* Sr2Pd5P2 in P4/mmm, neutral Sr vacancy (12-fold site), 36-atom cell, from the pure elements: HSE06 hybrid DFT (remark: doubtful: it includes the strain energy of another functional's geometry) formation energy E_f 3.43 eV
* D024 TiPt₃, (0001) surface plane, d_slab = 15.7 Å: vdW-DF3-opt1 near-Fermi-level density of states (DOS, window half-width ≈ 0.2 eV) 0.499 states/eV per atom
* SrCa2Ga2 in P4/mbm, La substituting for Sr, 1 in 6: GGA-PBEsol (remark: doubtful) substitutional energy 0.05 eV
* CrPdAu₂ in P4/mmm: r2SCAN meta-GGA transverse acoustic velocity v_T in polycrystalline form 1.734 km/s, Θ_D (elastic) 230.1 K
* SrPt₃Ga₂ in P6/mmm: MS-PBEl (remark: doubtful) near-Fermi-level density of states (DOS, window half-width ≈ 0.4 eV) 0.237 states/eV per atom
* Hf₃Zr₃IrSb₂ in P31m, Mo substituting for Zr, 1 of 9 replaced: r2SCAN meta-GGA cell length a 7.789 Å, c-axis lattice parameter 3.632 Å, average distance from the dopant site to its 13 nearest neighbors 3.213 Å, change in average atomic volume -1.433 %
* KLiZnTe₂ in C2/m: HSE12 calculated band gap 2.65 eV
* Ta₄C₂SbAs in P6̄m2, (112̄0) surface plane, d_slab = 8.3 Å: HSE12s (remark: doubtful: it includes the strain energy of another functional's geometry) surface energy γ 2.31 J/m^2
* La₄RuAu in C2/c: GGA-PBEsol bulk modulus 41 GPa
* Sc₄Pt₂CuZn in R3̄m: HISS calculated band gap 0.00 eV
* Cd7HgSe7Te in P3m1, Ga substituting for Cd (site 1 of 7), 1 in 21: HSE06 hybrid DFT (remark: doubtful: it includes the strain energy of another functional's geometry) substitutional energy 1.01 eV
* La₅Ir₂Sn in Fmmm, Bi substituting for Sn, 1 of 4 replaced: GGA-PBEsol substitutional energy -0.26 eV